CdSe(000-1)–Bi interface; r2SCAN; interface energy 0.50 J/m²
CdZnTe<sub>2</sub>(001)–RhSi interface; r2SCAN; interface energy 1.14 J/m²
W on CdS(10-10); r2SCAN; interface energy 1.46 J/m²
Zr3Au on O-terminated diamond(001); r2SCAN; interface energy -4.28 J/m²
Si(001)–Rh<sub>2</sub>Si interface, with Mg segregation; r2SCAN; interface energy 0.21 J/m²
ZnO(000-1)–ScIn<sub>3</sub> interface; r2SCAN; interface energy -2.85 J/m²
InAs(001)–Mo<sub>8</sub>P<sub>5</sub> interface; r2SCAN; interface energy 1.16 J/m²
β-Ga<sub>2</sub>O<sub>3</sub>(100)–VNi<sub>2</sub> interface; r2SCAN; interface energy 1.38 J/m²
ScPt3 on AlN(0001); r2SCAN; interface energy 1.97 J/m²
H-terminated diamond(001)–Sc interface; r2SCAN; interface energy 1.35 J/m²
LaS on 6H-SiC(000-1); r2SCAN; interface energy 1.99 J/m²
Si(110)–LuSi interface, with F segregation; r2SCAN; interface energy -0.44 J/m²
InGaAs<sub>2</sub>(110)–ScRu interface; r2SCAN; interface energy -0.60 J/m²
Ti2AlN on CdS(10-10); r2SCAN; interface energy -1.29 J/m²
CdTe(110)–LaPb<sub>3</sub> interface; r2SCAN; interface energy -0.88 J/m²
α-Ga<sub>2</sub>O<sub>3</sub>(0001)–PdH interface; r2SCAN; interface energy 0.91 J/m²
Ge(001)–CaGe interface; r2SCAN; interface energy 0.63 J/m²
AlGaN<sub>2</sub>(000-1)–PtSb interface; r2SCAN; interface energy 2.04 J/m²
GaAs(110)–Mo<sub>2</sub>C interface; r2SCAN; interface energy 1.77 J/m²
MgPd on 3C-SiC(110); r2SCAN; interface energy 1.95 J/m²
Ga<sub>2</sub>AsSb(110)–NbC interface; r2SCAN; interface energy 0.60 J/m²
ZnS(110)–PtSi interface; r2SCAN; interface energy 0.97 J/m²
Si(110)–RhSi interface, with P segregation; r2SCAN; interface energy 0.99 J/m²
Si(111)–Zr<sub>2</sub>Si interface, with Ca segregation; r2SCAN; interface energy 0.50 J/m²